Relaxed structures from a DFT study of the Si-terminated fluorite CoSi2(111) / 8.2 Cl atoms per nm² / Si-terminated fluorite CoSi2(111) junction

They can include metastable forms and reference structures, such as a clean host or a free molecule. Learned potentials proposed many of the starting structures, and made any amorphous part.

One of the parted halves (4 Cl, 20 Co and 40 Si atoms), relaxed in r2SCAN with the first 30 atoms held:
64
Lattice="6.5102 0 0 -3.2551 9.3966 0 0 0 42" pbc="T T F"
Si 1.738 1.869 28.223
Si 4.993 3.748 28.223
Si 1.738 5.628 28.223
Si -1.517 7.507 28.223
Si 1.738 9.386 28.223
Co -0.432 1.869 28.991
Co 2.823 3.748 28.991
Co -0.432 5.628 28.991
Co 2.823 7.507 28.991
Co -0.432 9.386 28.991
Si 3.908 1.869 29.758
Si 0.653 3.748 29.758
Si 3.908 5.628 29.758
Si 0.653 7.507 29.758
Si -2.602 9.386 29.758
Si -0.432 1.869 31.292
Si 2.823 3.748 31.292
Si -0.432 5.628 31.292
Si 2.823 7.507 31.292
Si -0.432 9.386 31.292
Co 3.908 1.869 32.059
Co 0.653 3.748 32.059
Co 3.908 5.628 32.059
Co 0.653 7.507 32.059
Co -2.602 9.386 32.059
Si 1.738 1.869 32.827
Si 4.993 3.748 32.827
Si 1.738 5.628 32.827
Si -1.517 7.507 32.827
Si 1.738 9.386 32.827
Cl -0.429 1.904 20.211
Cl 2.848 3.777 20.198
Cl 2.849 7.485 20.198
Cl -0.427 9.355 20.211
Si -0.434 1.873 22.275
Si 2.836 3.752 22.264
Si 2.836 7.506 22.264
Si -0.432 9.387 22.274
Si -0.428 5.631 22.375
Co 3.912 1.875 23.017
Co 0.657 3.765 22.96
Co 3.927 5.631 22.974
Co 0.658 7.497 22.961
Co -2.598 9.386 23.014
Si 1.735 1.883 23.556
Si 5 3.746 23.61
Si 1.763 5.63 23.599
Si -1.51 7.516 23.61
Si 1.736 9.378 23.559
Si 3.914 1.872 25.246
Si 0.656 3.75 25.216
Si 3.913 5.628 25.23
Si 0.656 7.505 25.217
Si -2.598 9.384 25.243
Co 1.739 1.871 25.884
Co 4.999 3.749 25.912
Co 1.744 5.628 25.904
Co -1.511 7.507 25.912
Co 1.739 9.384 25.886
Si -0.426 1.866 26.702
Si 2.824 3.747 26.703
Si -0.425 5.628 26.685
Si 2.825 7.509 26.703
Si -0.426 9.389 26.702

One of the parted halves (20 Co and 40 Si atoms), relaxed in r2SCAN with the first 30 atoms held:
60
Lattice="6.5102 0 0 -3.2551 9.3966 0 0 0 42" pbc="T T F"
Si 2.17 0 6.5
Si 5.425 1.879 6.5
Si 2.17 3.759 6.5
Si -1.085 5.638 6.5
Si 2.17 7.517 6.5
Co 0 0 7.267
Co 3.255 1.879 7.267
Co 0 3.759 7.267
Co 3.255 5.638 7.267
Co 0 7.517 7.267
Si 4.34 0 8.034
Si 1.085 1.879 8.034
Si 4.34 3.759 8.034
Si 1.085 5.638 8.034
Si -2.17 7.517 8.034
Si 0 0 9.569
Si 3.255 1.879 9.569
Si 0 3.759 9.569
Si 3.255 5.638 9.569
Si 0 7.517 9.569
Co 4.34 0 10.336
Co 1.085 1.879 10.336
Co 4.34 3.759 10.336
Co 1.085 5.638 10.336
Co -2.17 7.517 10.336
Si 2.17 0 11.103
Si 5.425 1.879 11.103
Si 2.17 3.759 11.103
Si -1.085 5.638 11.103
Si 2.17 7.517 11.103
Si 4.343 0.005 12.652
Si 1.088 1.883 12.652
Si 4.341 3.762 12.652
Si 1.086 5.642 12.652
Si -2.169 7.521 12.652
Co 2.174 0.003 13.398
Co 5.429 1.885 13.397
Co 2.171 3.763 13.398
Co -1.085 5.642 13.397
Co 2.171 7.522 13.396
Si 0.002 0.004 14.167
Si 3.257 1.884 14.166
Si 0.002 3.763 14.168
Si 3.255 5.643 14.167
Si 0.001 7.52 14.167
Si 2.171 0.004 15.701
Si 5.424 1.882 15.699
Si 2.17 3.762 15.7
Si -1.086 5.64 15.698
Si 2.169 7.523 15.698
Co 0 0.004 16.454
Co 3.254 1.883 16.453
Co -0.002 3.762 16.455
Co 3.252 5.644 16.453
Co -0.002 7.519 16.454
Si 4.337 0.004 17.107
Si 1.085 1.885 17.106
Si 4.337 3.766 17.105
Si 1.082 5.641 17.103
Si -2.171 7.522 17.105

One of the parted halves (5 Cl, 20 Co and 40 Si atoms), relaxed in r2SCAN with the first 30 atoms held:
65
Lattice="6.5102 0 0 -3.2551 9.3966 0 0 0 42" pbc="T T F"
Si 1.738 1.869 28.223
Si 4.993 3.748 28.223
Si 1.738 5.628 28.223
Si -1.517 7.507 28.223
Si 1.738 9.386 28.223
Co -0.432 1.869 28.991
Co 2.823 3.748 28.991
Co -0.432 5.628 28.991
Co 2.823 7.507 28.991
Co -0.432 9.386 28.991
Si 3.908 1.869 29.758
Si 0.653 3.748 29.758
Si 3.908 5.628 29.758
Si 0.653 7.507 29.758
Si -2.602 9.386 29.758
Si -0.432 1.869 31.292
Si 2.823 3.748 31.292
Si -0.432 5.628 31.292
Si 2.823 7.507 31.292
Si -0.432 9.386 31.292
Co 3.908 1.869 32.059
Co 0.653 3.748 32.059
Co 3.908 5.628 32.059
Co 0.653 7.507 32.059
Co -2.602 9.386 32.059
Si 1.738 1.869 32.827
Si 4.993 3.748 32.827
Si 1.738 5.628 32.827
Si -1.517 7.507 32.827
Si 1.738 9.386 32.827
Cl 5.269 1.87 20.231
Cl 2.012 3.752 20.231
Cl -1.243 5.631 20.231
Cl 2.012 7.507 20.231
Cl -1.242 9.388 20.231
Si 5.205 1.871 22.277
Si 1.95 3.751 22.277
Si -1.306 5.63 22.277
Si 1.949 7.509 22.277
Si -1.305 9.389 22.277
Co 3.048 1.87 23.286
Co -0.207 3.75 23.286
Co 3.048 5.629 23.287
Co -0.207 7.508 23.286
Co 3.048 9.388 23.286
Si 0.898 1.869 23.579
Si 4.153 3.749 23.579
Si 0.897 5.628 23.58
Si -2.358 7.507 23.58
Si 0.898 9.386 23.58
Si 3.92 1.869 25.329
Si 0.665 3.748 25.329
Si 3.92 5.628 25.329
Si 0.665 7.507 25.329
Si -2.59 9.386 25.329
Co 1.766 1.869 25.856
Co 5.021 3.749 25.856
Co 1.766 5.628 25.856
Co -1.489 7.507 25.856
Co 1.766 9.387 25.856
Si -0.413 1.87 26.73
Si 2.842 3.749 26.73
Si -0.413 5.628 26.73
Si 2.842 7.508 26.73
Si -0.413 9.387 26.73

One of the parted halves (2 Cl, 20 Co and 40 Si atoms), relaxed in r2SCAN with the first 30 atoms held:
62
Lattice="6.5102 0 0 -3.2551 9.3966 0 0 0 42" pbc="T T F"
Si 2.17 0 6.5
Si 5.425 1.879 6.5
Si 2.17 3.759 6.5
Si -1.085 5.638 6.5
Si 2.17 7.517 6.5
Co 0 0 7.267
Co 3.255 1.879 7.267
Co 0 3.759 7.267
Co 3.255 5.638 7.267
Co 0 7.517 7.267
Si 4.34 0 8.034
Si 1.085 1.879 8.034
Si 4.34 3.759 8.034
Si 1.085 5.638 8.034
Si -2.17 7.517 8.034
Si 0 0 9.569
Si 3.255 1.879 9.569
Si 0 3.759 9.569
Si 3.255 5.638 9.569
Si 0 7.517 9.569
Co 4.34 0 10.336
Co 1.085 1.879 10.336
Co 4.34 3.759 10.336
Co 1.085 5.638 10.336
Co -2.17 7.517 10.336
Si 2.17 0 11.103
Si 5.425 1.879 11.103
Si 2.17 3.759 11.103
Si -1.085 5.638 11.103
Si 2.17 7.517 11.103
Si 4.339 0.003 12.646
Si 1.085 1.878 12.646
Si 4.34 3.762 12.631
Si 1.082 5.639 12.648
Si -2.17 7.515 12.631
Co 5.425 1.886 13.406
Co 2.17 3.757 13.406
Co -1.083 5.638 13.426
Co 2.169 7.521 13.405
Co -1.086 9.392 13.407
Si 0 0.001 14.121
Si 3.255 1.88 14.12
Si -0.003 3.758 14.129
Si 3.253 5.639 14.102
Si -0.003 7.519 14.13
Si 5.411 1.889 15.706
Si 2.171 3.744 15.704
Si -1.095 5.634 15.75
Si 2.172 7.524 15.703
Si -1.099 9.379 15.707
Co 6.497 0.006 16.39
Co 3.242 1.866 16.389
Co 0 3.752 16.401
Co 3.243 5.635 16.352
Co 0 7.517 16.402
Si 4.335 0.002 17.014
Si 1.081 1.872 17.013
Si 1.088 5.636 16.995
Si 4.327 3.752 17.106
Si -2.182 7.52 17.107
Cl 4.316 3.74 19.182
Cl -2.187 7.526 19.184

One of the parted halves (3 Cl, 20 Co and 40 Si atoms), relaxed in r2SCAN with the first 30 atoms held:
63
Lattice="6.5102 0 0 -3.2551 9.3966 0 0 0 42" pbc="T T F"
Si 1.738 1.869 28.223
Si 4.993 3.748 28.223
Si 1.738 5.628 28.223
Si -1.517 7.507 28.223
Si 1.738 9.386 28.223
Co -0.432 1.869 28.991
Co 2.823 3.748 28.991
Co -0.432 5.628 28.991
Co 2.823 7.507 28.991
Co -0.432 9.386 28.991
Si 3.908 1.869 29.758
Si 0.653 3.748 29.758
Si 3.908 5.628 29.758
Si 0.653 7.507 29.758
Si -2.602 9.386 29.758
Si -0.432 1.869 31.292
Si 2.823 3.748 31.292
Si -0.432 5.628 31.292
Si 2.823 7.507 31.292
Si -0.432 9.386 31.292
Co 3.908 1.869 32.059
Co 0.653 3.748 32.059
Co 3.908 5.628 32.059
Co 0.653 7.507 32.059
Co -2.602 9.386 32.059
Si 1.738 1.869 32.827
Si 4.993 3.748 32.827
Si 1.738 5.628 32.827
Si -1.517 7.507 32.827
Si 1.738 9.386 32.827
Cl 2.786 7.518 20.163
Cl -0.471 9.372 20.162
Cl 1.703 3.746 20.512
Si 2.85 7.495 22.236
Si -0.407 9.393 22.236
Si -0.463 1.824 22.328
Si 2.93 3.748 22.273
Si -0.463 5.67 22.328
Co 0.668 3.748 22.753
Co 0.666 0.003 22.971
Co 3.934 1.886 22.965
Co 3.935 5.609 22.966
Co 0.668 7.492 22.971
Si 1.759 1.889 23.598
Si 5.076 3.748 23.645
Si 1.76 5.607 23.598
Si -1.516 7.524 23.617
Si 1.738 9.369 23.618
Si 0.667 3.747 25.117
Si 3.915 1.866 25.225
Si 3.913 5.626 25.226
Si 0.648 7.502 25.222
Si -2.607 9.387 25.222
Co 1.735 1.879 25.896
Co 5.019 3.746 25.921
Co 1.734 5.613 25.897
Co -1.527 7.515 25.922
Co 1.728 9.374 25.922
Si -0.426 1.861 26.683
Si 2.834 3.746 26.689
Si -0.427 5.631 26.683
Si 2.814 7.496 26.699
Si -0.441 9.392 26.699

One of the parted halves (3 Cl, 20 Co and 40 Si atoms), relaxed in r2SCAN with the first 30 atoms held:
63
Lattice="6.5102 0 0 -3.2551 9.3966 0 0 0 42" pbc="T T F"
Si 2.17 0 6.5
Si 5.425 1.879 6.5
Si 2.17 3.759 6.5
Si -1.085 5.638 6.5
Si 2.17 7.517 6.5
Co 0 0 7.267
Co 3.255 1.879 7.267
Co 0 3.759 7.267
Co 3.255 5.638 7.267
Co 0 7.517 7.267
Si 4.34 0 8.034
Si 1.085 1.879 8.034
Si 4.34 3.759 8.034
Si 1.085 5.638 8.034
Si -2.17 7.517 8.034
Si 0 0 9.569
Si 3.255 1.879 9.569
Si 0 3.759 9.569
Si 3.255 5.638 9.569
Si 0 7.517 9.569
Co 4.34 0 10.336
Co 1.085 1.879 10.336
Co 4.34 3.759 10.336
Co 1.085 5.638 10.336
Co -2.17 7.517 10.336
Si 2.17 0 11.103
Si 5.425 1.879 11.103
Si 2.17 3.759 11.103
Si -1.085 5.638 11.103
Si 2.17 7.517 11.103
Si 4.331 0.004 12.629
Si 1.073 1.886 12.647
Si 4.33 3.751 12.631
Si 1.09 5.627 12.628
Si -2.164 7.529 12.642
Co 2.169 0.022 13.411
Co 5.4 1.871 13.414
Co 2.173 3.749 13.45
Co -1.086 5.635 13.406
Co 2.174 7.518 13.404
Si 6.506 0.004 14.129
Si -0.012 3.751 14.093
Si 3.26 5.633 14.105
Si -0.001 7.523 14.079
Si 3.252 1.886 14.214
Si 2.178 0.014 15.684
Si 5.401 1.863 15.696
Si -1.07 5.621 15.712
Si 2.186 7.485 15.69
Si 2.211 3.732 15.774
Co 0.017 3.736 16.337
Co 0.005 7.522 16.33
Co 3.27 5.637 16.358
Co 3.256 9.386 16.418
Co 3.262 1.869 16.572
Si 1.025 1.877 16.997
Si -2.148 7.528 16.97
Si 1.125 9.313 17.02
Si 4.396 3.794 17.111
Si 1.076 5.64 17.068
Cl 3.715 0.876 18.8
Cl 1.135 5.833 19.136
Cl 4.369 4.169 19.155

One of the parted halves (2 Cl, 20 Co and 40 Si atoms), relaxed in r2SCAN with the first 30 atoms held:
62
Lattice="6.5102 0 0 -3.2551 9.3966 0 0 0 42" pbc="T T F"
Si 1.738 1.869 28.223
Si 4.993 3.748 28.223
Si 1.738 5.628 28.223
Si -1.517 7.507 28.223
Si 1.738 9.386 28.223
Co -0.432 1.869 28.991
Co 2.823 3.748 28.991
Co -0.432 5.628 28.991
Co 2.823 7.507 28.991
Co -0.432 9.386 28.991
Si 3.908 1.869 29.758
Si 0.653 3.748 29.758
Si 3.908 5.628 29.758
Si 0.653 7.507 29.758
Si -2.602 9.386 29.758
Si -0.432 1.869 31.292
Si 2.823 3.748 31.292
Si -0.432 5.628 31.292
Si 2.823 7.507 31.292
Si -0.432 9.386 31.292
Co 3.908 1.869 32.059
Co 0.653 3.748 32.059
Co 3.908 5.628 32.059
Co 0.653 7.507 32.059
Co -2.602 9.386 32.059
Si 1.738 1.869 32.827
Si 4.993 3.748 32.827
Si 1.738 5.628 32.827
Si -1.517 7.507 32.827
Si 1.738 9.386 32.827
Cl -0.404 1.889 20.141
Cl 2.85 7.484 20.141
Si -0.415 1.874 22.218
Si 2.839 7.501 22.218
Si 2.831 3.753 22.314
Si -0.424 5.623 22.314
Si -0.435 9.387 22.329
Co 3.911 1.874 22.925
Co 0.669 3.76 22.937
Co 3.925 5.619 22.936
Co 0.655 7.506 22.925
Co -2.588 9.387 22.973
Si 1.739 1.881 23.622
Si 5.011 3.736 23.62
Si 1.756 5.644 23.619
Si -1.517 7.499 23.623
Si 1.75 9.388 23.574
Si 3.911 1.87 25.197
Si 0.654 3.747 25.206
Si 3.909 5.626 25.205
Si 0.656 7.504 25.197
Si -2.6 9.385 25.224
Co 1.739 1.871 25.921
Co 4.995 3.742 25.92
Co 1.74 5.632 25.92
Co -1.516 7.503 25.922
Co 1.735 9.386 25.899
Si -0.432 1.865 26.696
Si 2.824 3.749 26.682
Si -0.431 5.625 26.681
Si 2.823 7.51 26.696
Si -0.43 9.385 26.678
